compound	symmetry	functional	DOS within ~0.2 eV of EF [states/eV per atom]
TaMo4N5	Amm2	r2SCAN+SOC	0.484